First-principles data

Calculations on the (210) BiCuI4 surface (P4122) with r²SCAN yield a surface formation energy of 0.16 J/m2.
With r²SCAN, we obtain for the (31-5) WAl3 surface (C2/m) a surface formation energy of 1.72 J/m2.
Calculations on the (411) Fe7Co surface (Im-3m) with r²SCAN yield a surface formation energy of 2.67 J/m2.
Calculations on the (10-10) AcI3 surface (P63/m) with r²SCAN yield a surface formation energy of 0.09 J/m2.
Calculations on the (11-1) surface of Se8S (C2) with r²SCAN yield a surface formation energy of 0.09 J/m2.
With r²SCAN, we obtain for the (111) Mo2Ni21B6 surface (Fm-3m) a surface formation energy of 2.32 J/m2.
With r²SCAN, we obtain for the (001) Ba3O(O2)2 surface (I4mm) (remark: may be polar) a surface formation energy of 0.50 J/m2.
With r2SCAN+rVV10, we obtain for the (0001) Mn2Ga2Se5 surface (P-3m1) a surface formation energy of 0.13 J/m2.
Calculations on the (01-1) KNaAg2Zn2Si2O8 surface (P1) with r²SCAN yield a surface formation energy of 0.66 J/m2.
Calculations on the (001) GeSi surface (Pnma) with r2SCAN+rVV10 yield a surface formation energy of 1.31 J/m2.
With r²SCAN, we obtain for the (001) NaY2CuSe4 surface (Cmcm) a surface formation energy of 0.45 J/m2.
Calculations on the (110) SrPb2Cd2S3F4 surface (C2) with r²SCAN yield a surface formation energy of 0.46 J/m2.